First-principles data

DFT (LDA) gives SrAl2HfO6 in R32 (remark: doubtful: it includes the strain energy of another functional's geometry) a formation energy of -3.45 eV per atom.

DFT-PBEsol gives ZrGe3O8 in Pm a formation energy of -2.07 eV per atom.

PBE+U predicts that VCa4O6 in R-3c has a formation energy of -3.12 eV per atom.

DFT-PBE predicts that BiInNi3Ag in P-6m2 has a formation energy of 0.23 eV per atom.

Measurements on RuAl (Pm-3m) find a formation enthalpy of -120 kJ/mol, or -0.64 eV/atom. revPBE predicts that CsCl-type ruthenium monoaluminide has a formation energy of -0.63 eV per atom.

DFT-r2SCAN gives CrLaGe3 in P63/mmc (remark: doubtful: it includes the strain energy of another functional's geometry) a formation energy of -0.46 eV per atom.

DFT (LDA) gives AlInSb2 in Pmc21 a formation energy of -0.12 eV per atom.

MACE-MPA-0 (machine-learned potential) predicts that PbTa2O6 (lead metatantalate) in R3 has a formation energy of -2.72 eV per atom.

PET-MAD-S 1.6 (machine-learned potential) gives Y2GaAs3 in P-6m2 a formation energy of -0.97 eV per atom.

DFT-r2SCAN predicts that Li2TaNbO6 in R3 (remark: doubtful: it includes the strain energy of another functional's geometry) has a formation energy of -2.84 eV per atom.

DFT-PBE predicts that InHf3N4 in Pm-3m has a formation energy of -1.11 eV per atom.

PET-OMat-S (machine-learned potential) gives AlIn2ScN4 in Fmmm a formation energy of -0.55 eV per atom.

DFT-PBEsol predicts that Ni2PtRuZr2Si4 in C222 (remark: doubtful: it includes the strain energy of another functional's geometry) has a formation energy of -0.87 eV per atom.

DFT-PBE predicts that AlGa2As3 in Cm has a formation energy of -0.39 eV per atom.

Measurements on CdS (hexagonal, P63mc) find a formation enthalpy of -161.9 kJ/mol, or -0.839 eV/atom. rev-vdW-DF2 gives CdS (cadmium(II) sulfide) in P63mc a formation energy of -0.72 eV per atom.

PET-OMat-S (machine-learned potential) gives SnMnS2 in C2/m a formation energy of -0.44 eV per atom.